F on O's site in amorphous In-Ga-Zn oxide (In:Ga:Zn = 1:3:2) (at an O site originally bonded to Ga at 1.84 Å, Ga at 1.85 Å, Zn at 1.99 Å, Fermi level at the conduction band minimum, against ½F2 and ½O2) was studied in HSE (remark: a learned potential made the glass; not checked against measurements; one site in one model; it settled at another place or with other bonds), where its ΔE<sub>f</sub> (charge +1) equals -0.38 eV. Within PBEsol on HSE06 geometries, the (Mg<sub>Al</sub>–Mg<sub>Al</sub>) defect complex in wurtzite aluminum nitride in #186 (charge +1, spin 3/2, about C1 symmetry, nucleus: Mg with 4 N at 1.97 to 2.13 Å, part of the defect, 2.05 Å from the atom with the most spin) (remark: not a gapped ground state in this method; the isotropic part lacks core polarization) is found to have an isotropic hyperfine constant a(²⁵Mg) of 2.82 MHz and an anisotropic ²⁵Mg hyperfine coupling constant b (A∥ = a + 2b) of -0.43 MHz. Sc(Me-amd)Cp2 adsorbed on Al/Sc-terminated Al3Sc(111) precovered with 15.3 Al per nm² (2.03 nm² cell, Me-amd: N,N'-dimethylacetamidinate) was studied in rev-vdW-DF2 (remark: the surface itself rearranges; the layer rearranges into a higher form than its reference, and a lower one may exist), where its closest C(ads)–Al(surf) contact equals 2.23 Å, its longest Sc-N bond length in the adsorbate equals 2.16 Å, its longest C-N bond length in the adsorbate equals 1.45 Å, its longest Sc-C bond length in the adsorbate equals 2.60 Å and its largest C-C bond length inside the adsorbate equals 1.50 Å. lattice diffusion of Cl in Ir was studied in GGA-PBEsol (remark: the same calculation in r2SCAN missed its lab check), where its sum of migration energy and any defect formation energy equals 3.47 eV.